MnAl2 (P4/mmm)
functional: r²SCAN
E_f: -0.2 eV/atom

Sc4P3Se (Cmmm)
functional: r²SCAN+rVV10
E_f: -1.8 eV/atom

tetragonal Cd5 O1 S4 (I-4m2)
functional: r²SCAN+D4
E_f: -0.9 eV/atom

CeMnSi (P4/nmm)
functional: r²SCAN
E_f: -0.6 eV/atom

trigonal Ge2 Sb2 Se5 (P-3m1)
functional: r²SCAN+D4
E_f: -0.2 eV/atom

monoclinic Ga1 Lu15 O16 Se8 (Cm)
functional: r²SCANh
E_f: -3.2 eV/atom

Ba7Sr8LaO16 (R-3m)
functional: r²SCAN0
E_f: -2.8 eV/atom

orthorhombic As4 K2 Si1 Zn3 (C222)
functional: r²SCAN+rVV10
E_f: -0.4 eV/atom

Ni31In (I4/mmm)
functional: r²SCAN
E_f: 0.0 eV/atom

monoclinic Ga1 Rh1 Y2 (P2_1/m)
functional: r²SCAN
E_f: -0.8 eV/atom

cubic CaAuBi
functional: r²SCANh
E_f: -0.8 eV/atom

cubic B1 N3 Zr4 (Pm-3m)
functional: r²SCAN
E_f: -1.7 eV/atom

tetragonal Pd5 Se4 (I4/m)
functional: r²SCAN
E_f: -0.3 eV/atom

Lu6CuIn5O18 (Cm)
functional: r²SCANh
E_f: -2.7 eV/atom

cubic B12 Mg1 (Fm-3m)
functional: r²SCAN
E_f: 0.0 eV/atom
lab value: B12 Mg1 (phase not stated): formation enthalpy -221.8 kJ/mol (298 K)

rhombohedral Ba8 O22 V7 (R-3m)
functional: r²SCAN
E_f: -3.0 eV/atom